DFT results

Q: What does hybrid DFT (HSE06) give for a defect pair of a Lu-on-Hf substitution and an In-on-Hf substitution in monoclinic HfO2 (charge -1, spin 1/2, about C1 symmetry, nucleus: O with 2 Hf at 2.01 to 2.13 Å and 1 In at 2.11 Å, 2.85 Å from the atom with the most spin) (remark: this charge is never the stable one)?
A: The atomic p spin population ρp (PAW sphere) is 0.027 electrons.

Q: What does DD-r2SCAN give for a defect pair of a vanadium-on-Si substitution and a Ga-on-Si substitution in 4H-SiC (at the h site of Si and the k site of Si, spin moment 0 μB in charge state 0 and 1 μB in charge state -1) (remark: such values missed their lab check)?
A: The Franck–Condon energy EFC in final charge state 0, from the ground-state geometry of initial charge state -1 is 0.36 eV, the electron–phonon coupling strength (Huang–Rhys factor) in charge state 0, from the geometry of charge state -1 is 4.2, the effective phonon energy ħΩ in charge state 0, along the 0/-1 configuration coordinate is 76 meV, the Franck–Condon energy EFC in final charge state -1, from the ground-state geometry of initial charge state 0 is 0.36 eV, the electron–phonon coupling strength (Huang–Rhys factor) in charge state -1, from the geometry of charge state 0 is 4.4 and the effective phonon energy ħΩ in charge state -1, along the 0/-1 configuration coordinate is 75 meV.

Task: estimate the r2SCAN on HSE06 geometries result for an Ir-on-Ti substitution in rutile TiO2 (charge 0, spin 1/2, about C2h symmetry, nucleus: O with 1 Ir at 1.96 Å and 2 Ti at 1.97 to 1.98 Å, 1.96 Å from the atom with the most spin, mean of 2 alike).
Answer: ¹⁷O nuclear quadrupole coupling e²Qq/h -4.22 MHz and ∫(ρ↑ − ρ↓) dV over the atom's Voronoi cell 0.082 electrons

Task: estimate the DFT (r2SCAN) result for Ge_Hf defect near the interface between amorphous HfO2 and the amorphous SiO2 beneath it (site in the amorphous HfO2 film, 0.1 Å off interface 2, CN = 7 (O)) (remark: one site in one model; includes a wider rearrangement of the stack; involves a charge at which the stack's own anions bond to each other; not converged with the cell's size; the same calculation in HSE06 missed its lab check).
Answer: effective correlation energy U_eff at charge state +1 -1.59 eV

Q: What does rev-vdW-DF2 give for the reaction CH3OH* → CH3* + OH* on Ru(10-15) precovered with 8.9 O per nm² (1.35 nm² cell) (remark: this method missed its lab check on clean surfaces' barriers; the layer rearranges into a higher form than its reference, and a lower one may exist; the search may have missed a lower arrangement of the layer)?
A: The reverse reaction barrier with respect to separately adsorbed products is 1.71 eV.

Q: What does r2SCAN+rVV10//rev-vdW-DF2 give for SiI3 adsorbate on delta-Ni2Si(100) indexed with b < a < c, Ni termination, precovered with Si at 13.4 nm⁻² (periodic surface cell of 1.05 square nanometres) (remark: the same calculation in rev-vdW-DF2 missed its lab check on clean surfaces; the surface itself rearranges)?
A: The formation energy referenced to gas-phase HI, SiH4 and H2 is -3.84 eV.

Q: What does DFT (r2SCAN) give for W on Si's site in Si2CN4 (space group Aea2)?
A: The nearest-neighbour W–N distance, charge state -2 is 1.72 angstrom, the off-center displacement of W (charge state -2) is 0.88 angstrom, the nearest-neighbour W–N distance, charge state -3 is 1.81 angstrom, the off-center displacement of W (charge state -3) is 0.87 angstrom, the nearest-neighbour W–N distance, charge state -4 is 1.81 angstrom and the off-center displacement of W (charge state -4) is 0.93 angstrom.

Task: estimate the LC-ωPBE-D3(BJ)/SMD//B3LYP-D4 result for Si–C bond breaking by F⁻ in aqueous solution for SiF3–C6H5, a cluster model of an unexposed or plasma-treated low-k dielectric film (with 3 extra explicit water molecules and 1 M etchant, via an associative route) (remark: this method missed its lab check; no saddle was found, so a constrained structure stands in for it).
Answer: activation free energy from the separated reactants to the first transition state (Si–F bond formation) at 25 °C 33.4 kJ mol⁻¹

Q: What does r2SCAN+rVV10 give for a bilayer of H-MoSTe (S-Mo-Te from the bottom) in AbA BaB stacking (stacking sequence read from the bottom up, capital letters denote anions) (remark: rough, as the gap is nearly or fully closed)?
A: The spacing of the atomic planes bounding the van der Waals gap is 3.313 angstrom, the interlayer shear mode frequency in the rigid-layer approximation is 17.2 cm⁻¹ and the interlayer breathing mode frequency in the rigid-layer approximation is 30.4 cm⁻¹.

Task: estimate the RPBE//r2SCAN+rVV10 result for the reaction Ti(NMe2)4 → Ti(NMe2)3* + NMe2* (dissociative adsorption) on clean Cu(110) (1.08 nm² simulation cell) (remark: not checked against measurements).
Answer: pre-reaction adsorption energy, negative when bound 1.35 eV, ΔE_rxn from the separated reactants to the product 1.60 eV and reaction energy relative to the separated reactants, product at the best site found 1.00 eV

Task: estimate the rev-vdW-DF2 result for the surface reaction RuH(PF3)4_ads → Ru(PF3)4_ads + H_ads on RuAl(110), Al/Ru termination (remark: this method missed its lab check; the barrier may be too low, as DFT didn't follow the whole path).
Answer: activation barrier relative to the adsorbed reactant 0.23 eV

Task: estimate the ωB97M-V/C-PCM//B3LYP-D4 with no outer waters result for the formation of [Cu(C7H3NO4)(H2O)]⁻ from [Cu(H2O)4]⁺ and C7H3NO4²⁻ in aqueous solution with release of 3 H2O (ligand, in any protonation state: dipicolinate) (remark: the same calculation in ωB97M-V/SMD missed its lab check).
Answer: log10 K_assoc at T = 25 °C 17.3

Task: estimate the HISS + one-dimensional multiphonon theory with HSE06 coupling result for B on Ge's site next to a vacancy of Ge in diamond-cubic Ge (space group Fd-3m) (net spin 0 μB at charge -1 and 1 μB at charge -2) (remark: the spin is unsure; the pair isn't bound at some charges; from an extrapolated curve; other routes probably dominate; such values missed their lab check badly, and real capture can be far faster).
Answer: σn (direct multiphonon, 300 K, q = -1) 7.7e-20 cm²

Task: estimate the DFT (PBEsol) result for Cu diffusion along the coincidence interface of Ru(0001) with Ti(0001) (near-coincidence match 16:13, rotated through 13.9°, Ti layer strained in plane by 2.2% and 2.2%) (remark: the same calculation in r2SCAN missed its lab check; an idealized interface; metastable, as the host can rebuild around the defect).
Answer: Cu interstitial(cy) energy relative to the Cu ground-state configuration there 0.16 eV

Task: estimate the LAK on r2SCAN geometries result for a Ga atom (bonded to 4 O; 3.60 Å from the defect) at an O vacancy (charge 0; the missing O was bonded to 3 Ga; nearest metals Ga at 1.4 Å, Ga at 1.7 Å, Ga at 2.4 Å, Ga at 3.5 Å and In at 3.6 Å) in amorphous In-Ga-Zn-O (In:Ga:Zn = 1:4:1) (remark: such values missed their lab check; a learned potential made the glass).
Answer: nuclear quadrupole coupling constant C_Q of ⁷¹Ga -17.9 MHz

Q: What does DFT (r2SCAN) give for a free-standing 1.24 nm thick (010) film of TiSi2 (space group Fddd, orthorhombic) (at 300 K with current in the [10-1] direction, ordered hydrogen adatoms on the upper surface at 4.9 per nm², 18 atomic planes, both surfaces ending in silicon and cut 0.72 Å above the nearest underlying titanium plane, axes a, b, c in order of increasing length) (remark: not checked against measurements)?
A: The width-normalised ballistic conductance for a chemical potential shift of -0.2 eV is 6.62 G₀/nm, the width-normalised ballistic conductance for a chemical potential shift of -0.1 eV is 5.88 G₀/nm, the width-normalised ballistic conductance for a chemical potential shift of +0.1 eV is 6.08 G₀/nm and the width-normalised ballistic conductance for a chemical potential shift of +0.2 eV is 5.89 G₀/nm.